- trigonal Ag₄CuIn [P3m1]: DFT-HSE06 electronic DOS in a window of about ±0.2 eV centered on the Fermi energy 0.214 states/eV per atom